- CaPd2As3P in Imm2: r²SCAN (remark: doubtful: the cell and its end members may not have kept one structure) ΔH_mix relative to CaPd2P4 (I4/mmm) and CaPd2As4 (I4/mmm) 12.35 meV atom⁻¹